Calculated properties

Compound  Space group  Case  measured  Functional  Result
SiC  P-6m2, no. 187  P = 4 GPa  SiC (3C, F-43m) at ambient pressure: smallest direct gap = 6.0 eV (298 K)  HSE06  calculated smallest direct gap 2.623 eV
TiNiGe  Pnma, no. 62  -  -  PBEsol+DMFT  highest long-lived on-site d-electron moment in the paramagnetic (PM) phase 0.100 Bohr magnetons; largest unscreened (instantaneous) d-shell local moment 1.626 Bohr magnetons; quasiparticle mass renormalization 1.224
NaLiSe  P4/nmm  -  -  PET-OMat-S (machine-learned potential)  Voigt–Reuss–Hill shear modulus 19.96 GPa; polycrystalline Young's modulus (Hill) 48.70 GPa; single-crystal elastic constant C11 61.70 GPa; single-crystal elastic constant C12 5.77 GPa; single-crystal elastic constant C13 18.34 GPa; single-crystal elastic constant C33 52.43 GPa
Ir4PdPt3  I4/mmm, no. 139  keeping the Co4PdPt3 lattice  -  r²SCAN+rVV10  D(E) averaged from about 0.2 eV below to about 0.2 eV above EF 1.085 states/eV per atom
LaRu2GeAs  I4mm, no. 107  -  -  PET-OMat-S (machine-learned potential)  compression modulus 115 GPa
MgTaSb  P4/nmm  -  -  LDA  calculated energy gap 0.00 eV
ordered NaSe0.5S0.5  P63mc, no. 186  -  -  PBEsol  longitudinal acoustic velocity (polycrystalline average) 3.924 km/s; transverse wave speed cT in a polycrystalline solid 2.182 km/s; Debye temperature from elastic constants 253.7 K
Sr5MgS6  C2/m, no. 12  -  -  HSE06  minimum optical phonon frequency ω_min at the Γ point (imaginary modes negative) 83.83 cm-1